Calculated properties

1. amorphous SiOₓ with x = 1.75 (modelled as Si40O70), reaction Si-O + H2O → Si-OH + H-O of one molecule with one Si-O bond, at one 1.63 Å bond picked for a low transition state, with the attacked Si bonded to 4 O, and the leaving O to 2 Si at an angle of 137° to the bond: rev-vdW-DF2 on r2SCAN+rVV10 geometries (remark: the same calculation in r2SCAN+rVV10 missed its lab check on reaction energies; the glass is a bond-switching model) E(product) − E(empty glass) − E(free molecule) -0.26 eV
2. amorphous HfO2 surface at a coverage of 6.7 OH per nm², surface Hf atom (bonded to 5 O, and to O of the adsorbate; 2.4 Å below the adsorbate-free surface's top heavy atom) beside intact adsorbed CF3COOH, adsorption density 0.84 nm⁻²: HSE06 ΔSCF on r2SCAN+rVV10 geometries (remark: its lab check passed, but had no case like this; one small patch, and a learned potential made the glass; at best metastable, as a reacted form is lower; a bond of the surface opens; less sure for a transition metal in a compound) Hf 4f7/2 BE shift from the substrate signal 0.32 eV
3. beta-Si3N4, germanium-on-silicon substitution, ground-state configuration in each charge state: DFT (r2SCAN) (remark: not checked against measurements) lowest principal value of the force dipole tensor at defect charge q = 0 (positive when it dilates the crystal) 6.0 eV, median of the three elastic dipole tensor eigenvalues for the defect with charge 0 (positive when the crystal tends to expand) 6.8 eV, elastic dipole tensor, max. principal value (q = 0, > 0 for expansion) 6.8 eV
4. initially clean Pt(111) after adsorption of 5.0 Cl atoms per nm², reaction 1/2 Cl2(g) → Cl(surface), surface unit cell of 0.80 nm²: rev-vdW-DF2//r2SCAN+rVV10 (remark: r2SCAN+rVV10 missed its lab check; r2SCAN+rVV10's magnetism here may be an artefact) average reaction energy from zero to this coverage -1.37 eV, interval-averaged reaction energy (coverage from 3.7/nm² to the current coverage) -1.28 eV
5. oxygen vacancy in amorphous Ga2O3: hybrid DFT (HSE06) (remark: a learned potential made the glass; not checked against measurements; the RPA puts such levels lower in energy) standard deviation of the ε(+2/0) transition level across defect sites 0.39 eV, transition energy E(+2/0), standard deviation over sites, after any downhill jump in each charge state 0.31 eV, site-to-site spread (SD) of the +2/0 CTL, both charge states held at one site 0.35 eV
6. gas-phase reaction SiEt4 → SiHEt3 + C2H4: transition-state theory on CCSD(T)//PBE0-D3(BJ) (remark: not checked against measurements) log10 k_uni (s⁻¹) in the high-pressure limit at 200 °C -27.1, log10 k_uni (s⁻¹) in the high-pressure limit at 300 °C -19.9, log10 k_uni (s⁻¹) in the high-pressure limit at 400 °C -14.9
7. amorphous InGaZnO4 of low density (5.53 g/cm³), O atom (bonded to 1 Ga and 2 Zn; 2.55 Å from the defect) at interstitial H (charge -1; as H on metal; nearest metals Zn at 1.6 Å, Zn at 2.0 Å, Zn at 2.6 Å, Ga at 3.1 Å and Ga at 3.2 Å): DFT (r2SCAN) (remark: such values missed their lab check; a learned potential made the glass; usually not the lowest form at this charge) ¹⁷O quadrupolar coupling constant C_Q 2.95 MHz, quadrupolar asymmetry 0.29
8. reaction AlH(N(CH3)2)2* → AlH(N(CH3)2)* + N(CH3)2* on Al-terminated θ-CuAl2(001): harmonic transition-state theory on optB88-vdW//rev-vdW-DF2 (remark: the same calculation in rev-vdW-DF2 missed its lab check on barriers) log10 of the forward rate coefficient in s⁻¹ at 200 °C 8.7, log10 of the forward rate coefficient in s⁻¹ at 300 °C 9.5, log10 of the forward rate coefficient in s⁻¹ at 400 °C 10.2, common logarithm of the rate constant of the back reaction in s⁻¹ per site, at 300 °C and unit coverages 10.4, log10 of the probability of reaction per surface impingement from the gas at 300 °C 0.0
9. amorphous phase of In-Ga-Zn-O with 1:1:2 cation stoichiometry, In atom (bonded to 5 O; to 6 O without the defect; 3.47 Å from the defect) at an O vacancy holding one H (charge +1; as H on metal; the missing O was bonded to 3 In and 1 Zn; nearest metals Zn at 1.9 Å, In at 2.2 Å, In at 2.3 Å, In at 2.7 Å and Zn at 3.6 Å): DFT (r2SCAN) (remark: not checked against measurements; a learned potential made the glass; includes a lasting rearrangement of the glass; without the cell's charged background, about 0.2 eV higher per unit of positive charge; with the core hole its sign may differ) In 1s BE shift (initial state only) vs. mean In BE of the defect-free film 0.15 eV, defect-induced initial-state shift in the In 1s binding energy of the same atom 0.18 eV
10. dissociation step *Co(CO)3(NO) → *Co(CO)2(NO) + *CO on the (110) facet of CoAl terminated by both Al and Co: rev-vdW-DF2 (remark: this method puts whole depositions too far uphill) ΔE_rxn (species adsorbed separately) -1.44 eV
11. amorphous MoO3 with an OH density of 4.1 nm⁻², as a model of native Mo oxide, reaction O-H* + MoO2Cl2 → O-MoO2Cl* + HCl at a full inhibitor layer of butanethiol (bound by BuSH + OH* → C4H9S* + H2O; 4.1 per nm²), less one molecule per cell,, 1.46 nm² surface unit cell: r2SCAN+rVV10 (remark: not checked against measurements; one patch of a glass that a learned potential made) E_TS − E(separated reactants) -0.16 eV, reaction barrier from the adsorbed state 0.85 eV, transition-state energy difference between the inhibited and uninhibited surfaces (inhibited − uninhibited, each at its best site) -0.18 eV, ΔE, separated reactants → adsorbed products -0.16 eV, overall reaction energy, separated reactants to separated products 0.16 eV
12. dissociation of adsorbed N2H4 into adsorbed NH2NH and H on Ru(0001): harmonic transition-state theory on r2SCAN+rVV10//rev-vdW-DF2 (remark: the same calculation in rev-vdW-DF2 missed its lab check on barriers) log10 of the forward rate coefficient in s⁻¹ at 200 °C 5.6, log10 of the forward rate coefficient in s⁻¹ at 300 °C 7.0, log10 of the forward rate coefficient in s⁻¹ at 400 °C 7.9, common logarithm of the rate constant of the back reaction in s⁻¹ per site, at 300 °C and unit coverages -0.7, log10 of the probability of reaction per surface impingement from the gas at 300 °C 0.0
13. pair of neutral S and Pt atoms in vacuum, lowest electronic state found, relative to the separated-atom limit: scalar-relativistic r2SCAN (remark: not checked against measurements) interaction energy ΔE_int at 0.7 Å 568.9 eV, interaction energy ΔE_int at 0.8 Å 345.4 eV, interaction energy ΔE_int at 0.9 Å 209.3 eV
14. α-cristobalite SiO2(101) slab terminated by 4.9 single Si–OH groups per nm² of surface, etch step (*O)3SiF + MeOH(g) → (*O)2SiF(OCH3) + *OH (MeOH breaking the Si-O back bond), 1.63 nm² supercell: r2SCAN+rVV10 (remark: charges from the smooth valence density) overall Bader (AIM) charge on the atoms of gas-phase origin at the TS geometry -0.04 e, net Bader charge on the atoms originating from the gas, with the products adsorbed -0.05 e
15. gas-phase dissociative ionization e⁻ + PhNHMe → C6H6N (SMILES [NH]c1ccccc1) + CH3⁺ + 2 e⁻, parent molecule: N-methylaniline: r2SCAN-D4//ωB97X-D3(BJ) thermochemical threshold at 0 K 12.92 eV
16. Cu in place of one Nb atom 2.2 Å below the Nb(110) surface: rev-vdW-DF2 height of Cu relative to the top atomic plane of the clean surface -2.33 Å, distance of Cu from the ideal lattice position 0.08 Å, shortest d(Cu–Nb) 2.77 Å, atoms-in-molecules (AIM) charge of copper -0.68 e, maximum relaxation distance of any host atom 0.11 Å